Computed values

Q: What does r²SCAN-D4//ωB97X-D3(BJ) give for gaseous Co(NH2)(cod)⁺ (quartet, cation of: amido(1,5-cyclooctadiene)cobalt) (remark: the doublet is spin-contaminated, so the true gap may differ much)?
A: The electronic spin-state splitting E_doublet − E_quartet is 0.10 eV.